Hf<sub>2</sub>SnS<sub>2</sub>Se<sub>4</sub> (space group P3m1), under an applied pressure of 1 GPa by HSE06+D3 => calculated E<sub>g</sub> (direct) 2.069 eV, hole effective mass (harmonic mean over directions) 0.281 m₀